the reaction Al(CH3)3I* + MoO2I* → Al(CH3)2I* + MoO2(CH3)I* on Mo(110) | harmonic transition-state theory on r2SCAN+rVV10//rev-vdW-DF2 (remark: the same calculation in rev-vdW-DF2 missed its lab check on barriers; an adsorbate has partly split; a pose with a barely broken bond is lower; a bond is so stretched that an adsorbate may be little more than its pieces; close to its periodic image, so may depend on the cell's size; the path may rise further; the barrier may be far too high, as the path may not begin at the reactant's lowest pose; only an estimate, as no saddle converged; a reactant or product has no intact minimum) | common logarithm of the rate constant of the forward reaction in s⁻¹ per site, at 200 °C and unit coverages 8.1 | common logarithm of the rate constant of the forward reaction in s⁻¹ per site, at 300 °C and unit coverages 8.7 | common logarithm of the rate constant of the forward reaction in s⁻¹ per site, at 400 °C and unit coverages 9.2
step in which adsorbed CH$_{2}$CHCHCH$_{2}$O and adsorbed O react to give adsorbed CH$_{2}$CHCCH$_{2}$O and adsorbed OH on Ru(10$\bar{1}$5) | harmonic transition-state theory on r2SCAN+rVV10//rev-vdW-DF2 (remark: the same calculation in rev-vdW-DF2 missed its lab check on barriers) | common logarithm of the rate constant of the forward reaction in s⁻¹ per site, at 200 °C and unit coverages -6.1 | common logarithm of the rate constant of the forward reaction in s⁻¹ per site, at 300 °C and unit coverages -2.8 | common logarithm of the rate constant of the forward reaction in s⁻¹ per site, at 400 °C and unit coverages -0.4 | log10 of the backward rate constant in site⁻¹ s⁻¹ at 300 °C and unit coverages -0.6